We ran r2SCAN+D3(BJ) on ordered Ga0.75Al0.25P0.5Sb0.5 (Pmm2) (remark: doubtful) and found that its mean electron effective mass is 0.17 m_e. We ran GGA-PBEsol on MnNiTe2 (R-3m) and found that its volume is 19.8 Å³/atom.